First-principles data

[r²SCAN with spin–orbit coupling] LaRhTeO6 in P-31c: valence-band spin splitting = 0.00 meV, VB spin-splitting coefficient α = 0.00 eV Å, CB spin splitting = 0.00 meV, spin-splitting coefficient α for conduction electrons = 0.00 eV Å
[r²SCAN with spin–orbit coupling] RbSrBr3 in R-3: valence-band spin splitting = 0.00 meV, VB spin-splitting coefficient α = 0.00 eV Å, CB spin splitting = 0.00 meV, spin-splitting coefficient α for conduction electrons = 0.00 eV Å